DFT results

Compound & Symmetry & Case & Functional & Remark & Result \\
\hline
tetragonal FeGaAl & I4mm & - & PET-OMat-S (machine-learned potential) & - & elastic constant C44 130.0 GPa; Poisson's ratio from the Hill-averaged bulk and shear moduli 0.262; longitudinal wave speed cL in a polycrystal 5.876 km s⁻¹; S-wave velocity of the polycrystalline material 3.337 km s⁻¹; elastic Debye temperature θD 469.7 K \\
tetragonal HfMnAg & I4mm & - & PBEsol & - & E_f 0.10 eV per atom \\
CF₄ phase II & - & P = 6 GPa & rVV10 & doubtful & hole conductivity effective mass (directional harmonic mean) 5.758 m0 \\
orthorhombic ordered SrMn₂Si₁.₅Ge₀.₅ & Amm2 & P = 4 GPa & SevenNet-0 (machine-learned potential) & - & volume per atom 17.1 Å³ per atom \\
monoclinic CoPtV₂Si₄ & Pm & - & PBEsol & - & computed energy band gap 0.00 eV \\
tetragonal BaYSe₂Cl & P4/mmm & - & mBEEF & - & volume per atom 32.0 Å³ per atom \\
monoclinic Pb₅Se₂I₆ & C2/m & lattice parameters set to Pb₅S₂I₆ values & r²SCAN+rVV10 & - & electron effective mass m* 0.43 m0 \\
orthorhombic ordered Ge₀.₅Sn₀.₂₅Si₀.₂₅O₂ & Pmmm & - & MACE-MPA-0+D3(BJ) (machine-learned potential) & - & minimum optical phonon frequency ω_min at the Γ point (imaginary modes negative) 112.1 1/cm \\